DFT results

## Y_Se defect in a free-standing 2H-MoSe$_2$ monolayer
rev-vdW-DF2 results
remark: not checked against measurements
formation energy when neutral (from hcp Y and solid Se): 1.38 eV

## Br-for-S substitution in a freestanding 1T-phase HfS$_2$ monolayer
DFT-HSE06 results
remark: depends on the cell's size; a lower bound, as the guest's own compounds aren't counted; not checked against measurements
ΔH$_f$(q = 0), Hf-rich, Br referenced to its elemental solid: -2.05 eV
ΔH$_f$(q = 0), S-rich, Br referenced to its elemental solid: 0.61 eV

## O on an outer site of N in free-standing monolayer MoSi2N4
r2SCAN+rVV10 results
remark: depends on the cell's size; not checked against measurements
formation energy when neutral (from O2 gas and N2 gas): 0.21 eV

## Ta on W's site in free-standing monolayer WSe2 (2H) under 2% biaxial tension
r2SCAN+rVV10 results
remark: not checked against measurements
E$_f$(q=0), references bcc Ta and bcc W: -0.88 eV

## CH-for-S substitution in a suspended 2H-WS$_2$ monolayer
rev-vdW-DF2 results
remark: a carrier spreads over the cell; not checked against measurements
formation energy when neutral (from graphite, H2 gas and α-S): 2.48 eV

## Na_Mo defect in a free-standing 2H-MoS$_2$ monolayer
DFT-HSE06 results
remark: not checked against measurements
E$_f$(q=0), references bcc Na and bcc Mo: 6.41 eV

## Sb on B's site in free-standing monolayer h-BN
rev-vdW-DF2 results
remark: depends on the cell's size; not checked against measurements
ΔH$_f$ for q = 0 with solid Sb and α-B as reservoirs: 4.55 eV

## O$_2$-for-Te substitution in a suspended 2H-MoTe$_2$ monolayer
rev-vdW-DF2 results
remark: a lower bound, as the guest's own compounds aren't counted; not checked against measurements
E$_{form}$ of the neutral defect, Mo-rich, O reference: O$_2$ gas: -3.13 eV
E$_{form}$ of the neutral defect, Te-rich, O reference: O$_2$ gas: -2.87 eV

## Nb-for-Pt substitution in a freestanding 1T-phase PtSe$_2$ monolayer
rev-vdW-DF2 results
remark: not checked against measurements
formation energy when neutral (from bcc Nb and fcc Pt): -0.51 eV

## an adatom of F on free-standing monolayer 1T-SnS2
DFT-HSE06 results
remark: the same atoms are lower as another defect; not checked against measurements
neutral defect formation energy referenced to F$_2$ gas: -0.51 eV

## P replacing one Se atom in isolated 1L pentagonal PdSe$_2$
rev-vdW-DF2 results
remark: a lower bound, as the guest's own compounds aren't counted; not checked against measurements
neutral formation energy, Se-rich, with P from black P: 0.58 eV
neutral formation energy, Pd-rich, with P from black P: 0.39 eV

## Ge on In's site beside a vacancy of Se in free-standing monolayer InSe
DFT-HSE06 results
remark: not checked against measurements
formation energy when neutral (from diamond-structure Ge, solid In and solid Se): 3.61 eV